compound & space group & system & method & remark & result \\
\hline
K2LiGaF6 & Fm-3m & Ge substituting for Ga, 1 in 4 & LDA & - & total spin magnetic moment of the cell 1 μ_B; highest spin magnetic moment among all atomic sites 0.356 μ_B \\
delafossite copper(I) aluminate & #166 & titanium-on-copper substitution, 1 in 13 & LDA & doubtful: the moment doesn't fit the electron count, so bands are partly filled on this k-mesh & total spin magnetic moment of the cell 2.786 μ_B; highest spin magnetic moment among all atomic sites 1.207 μ_B \\
CuTi2Te4 & #141 & chromium-on-copper substitution, 1 in 4 & HISS & - & total spin magnetic moment of the cell 10.37 μ_B; highest spin magnetic moment among all atomic sites 3.708 μ_B \\
ordered Cs0.4Li0.6I & #12 & tellurium-on-iodine substitution (3-fold site), 10% Te & EV93 & - & total spin magnetic moment of the cell 1.003 μ_B; highest spin magnetic moment among all atomic sites 0.446 μ_B \\
BaMnPF & P4/nmm & neutral P interstitial, 32-atom cell & PBEsol & doubtful & total spin magnetic moment of the cell 10.45 μ_B \\
SrCu2O2 & #141 & iron-on-copper substitution, 1 in 12 & r2SCAN+rVV10 & - & total spin magnetic moment of the cell 3 μ_B; highest spin magnetic moment among all atomic sites 2.717 μ_B \\
ZrSn2O6 & #162 & scandium-on-zirconium substitution, 1 in 6 & r2SCAN+D3(BJ) & - & total spin magnetic moment of the cell 0.999 μ_B; highest spin magnetic moment among all atomic sites 0.071 μ_B \\
Ga6N5P & R3 & neutral N vacancy (site 1 of 3), 24-atom cell & r2SCAN+D4 & - & total spin magnetic moment of the cell 1 μ_B; highest spin magnetic moment among all atomic sites 0.088 μ_B \\
GaSH & #1 & cadmium-on-gallium substitution (site 2 of 2), 1 in 8 & rVV10 & doubtful: the moment doesn't fit the electron count, so bands are partly filled on this k-mesh & total spin magnetic moment of the cell 0.889 μ_B; highest spin magnetic moment among all atomic sites 0.083 μ_B \\
MnS2O6F2 & P-3 & neutral S vacancy, 33-atom cell & r2SCAN+rVV10 & doubtful & total spin magnetic moment of the cell 9 μ_B \\
La2FeSnO6 & R-3 & neutral Sn vacancy, 40-atom cell & PBEsol & not the ground state; doubtful: the moment doesn't fit the electron count, so bands are partly filled on this k-mesh & total spin magnetic moment of the cell 19.66 μ_B; highest spin magnetic moment among all atomic sites 3.894 μ_B \\
InAl5P3Sb3 & #156 & neutral phosphorus vacancy (site 1 of 3), 48-atom cell & SCAN & doubtful & total spin magnetic moment of the cell 0.322 μ_B; highest spin magnetic moment among all atomic sites 0.017 μ_B \\
Ag2Cr2SiS6 & #12 & phosphorus-on-sulfur substitution (3-fold site), 1 in 18 & SCAN+rVV10 & not the ground state & total spin magnetic moment of the cell 17 μ_B; highest spin magnetic moment among all atomic sites 2.935 μ_B \\
cubic BZO & #221 & chromium-on-zirconium substitution, 12.5% Cr & PBEsol+U & - & total spin magnetic moment of the cell 2 μ_B; highest spin magnetic moment among all atomic sites 2.286 μ_B \\
AgAlGeSe4 & #82 & neutral silver antisite on the germanium site, 35-atom cell & r²SCAN & - & total spin magnetic moment of the cell 1.069 μ_B; highest spin magnetic moment among all atomic sites 0.117 μ_B \\
scheelite-type calcium molybdenum oxide & - & tellurium-on-calcium substitution, 1 in 8 & r²SCAN & - & total spin magnetic moment of the cell 2 μ_B; highest spin magnetic moment among all atomic sites 0.480 μ_B \\
potassium calcium trichloride & #63 & neutral chlorine vacancy (site 1 of 2), 30-atom cell & LDA & - & total spin magnetic moment of the cell 1 μ_B; highest spin magnetic moment among all atomic sites 0.348 μ_B \\
β-trisilicon tetranitride & - & lithium-on-silicon substitution, 1 in 18 & LDA & doubtful: the moment doesn't fit the electron count, so bands are partly filled on this k-mesh & total spin magnetic moment of the cell 1.658 μ_B; highest spin magnetic moment among all atomic sites 0.426 μ_B \\
Sc3In2AlN6 & P2/m & neutral In vacancy, 24-atom cell & optB86b-vdW & doubtful & total spin magnetic moment of the cell 0.111 μ_B; highest spin magnetic moment among all atomic sites 0.044 μ_B \\
Hf3Sn2S5Se5 & P3m1 & In substituting for Sn (site 2 of 2), 1 in 6 & r2SCAN+rVV10 & doubtful: the moment doesn't fit the electron count, so bands are partly filled on this k-mesh & total spin magnetic moment of the cell 0.750 μ_B; highest spin magnetic moment among all atomic sites 0.189 μ_B \\
RaHfO3 & #221 & neutral radium antisite on the hafnium site, 35-atom cell & PBEsol & - & total spin magnetic moment of the cell 1.999 μ_B; highest spin magnetic moment among all atomic sites 0.325 μ_B \\
chalcopyrite CuAlS2 & I-42d & Pd substituting for Al, 1 in 8 & LDA & doubtful: the moment doesn't fit the electron count, so bands are partly filled on this k-mesh & total spin magnetic moment of the cell 1.33 μ_B; highest spin magnetic moment among all atomic sites 0.355 μ_B \\
ordered InP0.5As0.5 & #24 & mercury-on-indium substitution (site 2 of 3), 1 in 16 & HSE06 & doubtful & total spin magnetic moment of the cell 0.000 μ_B; highest spin magnetic moment among all atomic sites 0.000 μ_B \\
ordered Mg0.5Cd0.25Hg0.25Te & #38 & bismuth-on-tellurium substitution (next to 1 Cd, 1 Hg and 2 Mg), 1 in 16 & rVV10 & doubtful & total spin magnetic moment of the cell 0.225 μ_B; highest spin magnetic moment among all atomic sites 0.059 μ_B \\
Fr2LiInCl6 & #225 & neutral chlorine vacancy, 30-atom cell & vdW-DF2 & - & total spin magnetic moment of the cell 0.990 μ_B; highest spin magnetic moment among all atomic sites 0.324 μ_B \\
mullite-type Bi2Al4O9 & - & mercury-on-aluminum substitution (6-fold site), 1 in 8 & LMBJ & doubtful & total spin magnetic moment of the cell 1 μ_B \\
In5AlP6 & C2 & neutral P interstitial, 36-atom cell & LDA & - & total spin magnetic moment of the cell 0.972 μ_B; highest spin magnetic moment among all atomic sites 0.489 μ_B \\
Mg3Sn5O8 & P4mm & Ga substituting for Sn (site 1 of 4), 1 in 10 & rVV10 & - & total spin magnetic moment of the cell 1 μ_B; highest spin magnetic moment among all atomic sites 0.116 μ_B \\
TiGa2F8 & C2/m & Ge substituting for Ga, 1 in 6 & r2SCAN-L & - & total spin magnetic moment of the cell 1 μ_B; highest spin magnetic moment among all atomic sites 0.647 μ_B \\
strontium tellurite & #14 & phosphorus-on-oxygen substitution (site 3 of 3), 1 in 24 & PBEsol & - & total spin magnetic moment of the cell 1 μ_B; highest spin magnetic moment among all atomic sites 0.314 μ_B \\
Ca2OsInO6 & P21/c & neutral O vacancy (next to 1 Ca, 1 In and 1 Os), 40-atom cell & r²SCAN & not the ground state & total spin magnetic moment of the cell 12 μ_B; highest spin magnetic moment among all atomic sites 1.617 μ_B \\
ordered Mg0.5Cd0.5Se0.75Te0.25 & #5 & copper-on-cadmium substitution, 1 in 8 & PBEsol & doubtful: the moment doesn't fit the electron count, so bands are partly filled on this k-mesh & total spin magnetic moment of the cell 0.718 μ_B; highest spin magnetic moment among all atomic sites 0.204 μ_B \\